Calculated properties

HfTiN2Cl2 [P2_1/m, No. 11] by PBE+D3(BJ) → average layer spacing d_avg 7.928 Å